Calculated properties

We ran DFT-r2SCAN on orthorhombic La₆MgSi₂ (Immm) and found that its site magnetic moment (max.) is 0.14 Bohr magnetons, its saturation magnetization is 0.03 T and its magnitude of the spin polarisation of the Fermi-level density of states is 3 %.
As measured, MgFe2O4 (spinel, Fd-3m) has an ordered moment of 3.89 μB (for Fe, Fe3+ on tetrahedral A site, 14 mol% Mg on A sites, neutron diffraction) and a saturation magnetisation of 0.14 T (293 K). We ran r2SCAN+U+rVV10 on MgFe2O4 (Imma) and found that its site magnetic moment (max.) is 3.94 Bohr magnetons, its saturation magnetization is 0.00 T and its energetic preference for ferromagnetism over the lowest-lying alternative ordering is -215.9 meV per magnetic atom.